Computed values

Cs2ZrF6 (P-3m1) by PW91 => ΔHf -3.7 eV per atom